Computed values

3C-SiC in F-43m, Rh on Si's site, 3C polytype, charge 0, spin 1/2, about C3v symmetry, nucleus: Si with 4 C at 1.86 to 1.89 Å, 3.12 Å from the atom with the most spin, mean of 3 alike; DD-PBE0 on HSE06 geometries; net unpaired spin inside the atomic Voronoi polyhedron: 0.024 electrons
monoclinic HfO₂, Y_Hf–Cuᵢ complex, charge +1, spin 1/2, about C1 symmetry, nucleus: Hf with 7 O at 2.05 to 2.20 Å and 1 Cu at 2.55 Å, 2.55 Å from the atom with the most spin; PBEsol on HSE06 geometries; net unpaired spin inside the atomic Voronoi polyhedron: -0.004 electrons